Calculated properties

La2Rh3Ge [R-3m], -1.5% biaxial strain in the (0001) plane by HSE06 hybrid DFT (remark: without LO-TO splitting) => highest-frequency Γ mode without LO–TO splitting 258 cm⁻¹